a-In-Zn-O (cation ratio In:Zn = 1:1), Zn atom (bonded to 5 O at 2.02 to 2.10 Å), quenched, defect-free, sample ID 1
functional: HSE06 on r²SCAN geometries
remark: such values missed their lab check; a learned potential made the glass
C_Q (e²qQ/h) of ⁶⁷Zn: 12.9 MHz

a-InGaZnO4 at a low density of 5.53 g/cm³, Zn atom (bonded to 4 O; to 5 O without the defect; 2.36 Å from the defect) at an O vacancy (charge +2; the missing O was bonded to 2 Ga and 3 Zn; nearest metals Zn at 2.1 Å, Ga at 2.2 Å, Zn at 2.4 Å, Zn at 2.4 Å and Ga at 2.8 Å)
functional: r2SCAN
remark: such values missed their lab check; a learned potential made the glass; includes a lasting rearrangement of the glass
C_Q (e²qQ/h) of ⁶⁷Zn: 15.5 MHz
electric field gradient asymmetry parameter: 0.64

In-Ga-Zn oxide (amorphous, 1:2:1 metal atomic ratio), Zn atom (bonded to 4 O; 3.71 Å from the defect) at an O vacancy holding two H (charge +2; as one H on metal and a hydroxyl; the missing O was bonded to 1 In, 2 Ga and 1 Zn; nearest metals Ga at 1.7 Å, Ga at 2.2 Å, In at 2.4 Å, Zn at 2.5 Å and Zn at 3.6 Å)
functional: r2SCAN
remark: such values missed their lab check; a learned potential made the glass
C_Q (e²qQ/h) of ⁶⁷Zn: 17.3 MHz
electric field gradient asymmetry parameter: 0.77

a-Ga-Zn-O (cation ratio Ga:Zn = 2:1), Zn atom (bonded to 4 O at 1.89 to 2.06 Å), quenched, defect-free, sample ID 2
functional: r²SCAN with semicore states
remark: such values missed their lab check; a learned potential made the glass
C_Q (e²qQ/h) of ⁶⁷Zn: 23.2 MHz

In-Ga-Zn oxide (amorphous, 1:1:4 metal atomic ratio), Zn atom (bonded to 4 O; 2.62 Å from the defect) at an O vacancy holding two H (charge +2; as one H on metal and a hydroxyl; the missing O was bonded to 2 Ga and 1 Zn; nearest metals Ga at 1.8 Å, Zn at 1.9 Å, Ga at 2.0 Å, Ga at 3.2 Å and Ga at 3.4 Å)
functional: LAK on r²SCAN geometries
remark: such values missed their lab check; a learned potential made the glass
C_Q (e²qQ/h) of ⁶⁷Zn: 19.8 MHz

In-Ga-Zn oxide (amorphous, 5:1:3 metal atomic ratio), Zn atom (bonded to 4 O; to 5 O without the defect; 2.54 Å from the defect) at an O vacancy holding one H (charge +1; as H on metal; the missing O was bonded to 2 In, 1 Ga and 1 Zn; nearest metals In at 2.0 Å, In at 2.2 Å, Zn at 2.5 Å, Ga at 2.8 Å and Zn at 3.6 Å)
functional: r2SCAN
remark: such values missed their lab check; a learned potential made the glass; the structure isn't a minimum in HSE06
C_Q (e²qQ/h) of ⁶⁷Zn: -20.2 MHz
electric field gradient asymmetry parameter: 0.81

a-In-Zn-O (cation ratio In:Zn = 1:3), Zn atom (bonded to 4 O; to 5 O without the defect; 3.30 Å from the defect) at interstitial H (charge -1; as a hydroxyl; nearest metals Zn at 2.4 Å, Zn at 2.5 Å, Zn at 2.6 Å, Zn at 2.6 Å and Zn at 2.7 Å)
functional: HSE06 on r²SCAN geometries
remark: such values missed their lab check; a learned potential made the glass; it may ionize in a larger cell; metals trap two of the electrons, and in HSE06 such forms are almost never as stable as charge +1; the sign means little, as η is near 1
C_Q (e²qQ/h) of ⁶⁷Zn: -11.0 MHz

amorphous In-Zn oxide (In:Zn = 1:5), Zn atom (bonded to 3 O and 1 H; to 4 O without the defect; 1.98 Å from the defect) at an O vacancy holding two H (charge +2; as one H on metal and a hydroxyl; the missing O was bonded to 1 In and 3 Zn; nearest metals Zn at 1.9 Å, Zn at 2.2 Å, In at 2.3 Å, Zn at 2.8 Å and Zn at 3.1 Å)
functional: r2SCAN
remark: such values missed their lab check; a learned potential made the glass
C_Q (e²qQ/h) of ⁶⁷Zn: 36.9 MHz
electric field gradient asymmetry parameter: 0.76